Calculated properties

crystal & symmetry & system & method & remark & result \\
\hline
monoclinic HfO2 & P2_1/c & Rh at the Hf position, charge +1, spin 1, about C1 symmetry, nucleus: O with 1 Rh at 1.84 Å and 2 Hf at 2.31 to 2.33 Å, 1.84 Å from the atom with the most spin & r²SCAN on HSE06 geometries & in a test radical the isotropic part was over 25% off the all-electron value & isotropic hyperfine interaction with the oxygen-17 nucleus -25.2 MHz; ¹⁷O anisotropic hfi parameter (A∥ − a)/2 -17.8 MHz \\
corundum (Al2O3) & - & Mg at the Al position paired with C at the Al position, charge +2, spin 1, about C1 symmetry, nucleus: O with 3 Al at 1.86 to 2.06 Å, 2.75 Å from the atom with the most spin & PBEsol on HSE06 geometries & - & isotropic hyperfine interaction with the oxygen-17 nucleus -12.1 MHz; ¹⁷O anisotropic hfi parameter (A∥ − a)/2 -42.9 MHz; ¹⁷O CQ -7.87 MHz; Voronoi spin population of the atom 0.559 electrons \\
beta-Ga2O3 & - & Fe at the Ga position paired with Cl at the O position, charge +1, spin 5/2, on the O site with 3 Ga at a mean 1.91 Å and the Ga site with 6 O at a mean 2.00 Å, about C1 symmetry, nucleus: O with 3 Ga at 1.88 to 2.09 Å and 1 Fe at 2.06 Å, 2.06 Å from the atom with the most spin & DD-PBE0 on HSE06 geometries & - & isotropic hyperfine interaction with the oxygen-17 nucleus -10.3 MHz; ¹⁷O anisotropic hfi parameter (A∥ − a)/2 -3.04 MHz; ¹⁷O CQ -2.72 MHz; Voronoi spin population of the atom 0.089 electrons \\
m-O2Zr & - & F interstitial paired with F at the O position, charge -1, spin 1/2, on the O site with 3 Zr at a mean 2.09 Å, about C1 symmetry, nucleus: O with 4 Zr at 2.17 to 2.30 Å, 2.19 Å from the atom with the most spin & PBEsol on HSE06 geometries & - & isotropic hyperfine interaction with the oxygen-17 nucleus 2.17 MHz; ¹⁷O anisotropic hfi parameter (A∥ − a)/2 -3.60 MHz; ¹⁷O CQ -0.22 MHz; Voronoi spin population of the atom 0.045 electrons \\
cubic O3Y2 & Ia-3 & Y vacancy paired with Si at the Y position, charge -1, spin 1/2, on the Y site with 6 O at a mean 2.28 Å and the Y site with 6 O at a mean 2.28 Å, about C1 symmetry, nucleus: O with 1 Si at 1.68 Å and 3 Y at 2.53 to 2.87 Å, 2.72 Å from the atom with the most spin & DD-PBE0 on HSE06 geometries & this charge is never the stable one & isotropic hyperfine interaction with the oxygen-17 nucleus -11.5 MHz; ¹⁷O anisotropic hfi parameter (A∥ − a)/2 -9.12 MHz; ¹⁷O CQ -4.08 MHz; Voronoi spin population of the atom 0.050 electrons \\
zircon-type HfO4Si & - & H interstitial paired with Ti at the Hf position, charge 0, spin 1/2, about C1 symmetry, nucleus: O with 1 H at 0.98 Å, 1 Si at 1.69 Å, 1 Ti at 2.28 Å and 1 Hf at 2.44 Å, 2.28 Å from the atom with the most spin & PBEsol on HSE06 geometries & - & isotropic hyperfine interaction with the oxygen-17 nucleus 3.74 MHz; ¹⁷O anisotropic hfi parameter (A∥ − a)/2 -0.63 MHz; ¹⁷O CQ -5.47 MHz; Voronoi spin population of the atom 0.007 electrons \\
HfO4Zr & Pc & Si at the Hf position paired with Si at the Hf position, polar orthorhombic phase, Hf and Zr in alternate (001) planes, charge -1, spin 1/2, about C1 symmetry, nucleus: O with 1 Si at 1.67 Å and 2 Zr at 2.19 to 2.38 Å, 2.38 Å from the atom with the most spin & HSE & this charge is never the stable one & isotropic hyperfine interaction with the oxygen-17 nucleus -1.22 MHz; ¹⁷O anisotropic hfi parameter (A∥ − a)/2 -3.23 MHz; ¹⁷O CQ -3.65 MHz; EFG asymmetry (Vxx − Vyy)/Vzz 0.65; Voronoi spin population of the atom 0.044 electrons; site-projected net spin of p character (PAW sphere) 0.010 electrons \\
alpha-quartz O2Si & P3_221 & Cu interstitial paired with S at the O position, charge 0, spin 1/2, about C1 symmetry, nucleus: O with 2 Si at 1.62 Å, 3.21 Å from the atom with the most spin & DD-PBE0 on HSE06 geometries & this charge is never the stable one & isotropic hyperfine interaction with the oxygen-17 nucleus -7.28 MHz; ¹⁷O anisotropic hfi parameter (A∥ − a)/2 -0.68 MHz; ¹⁷O CQ -5.23 MHz; Voronoi spin population of the atom 0.010 electrons \\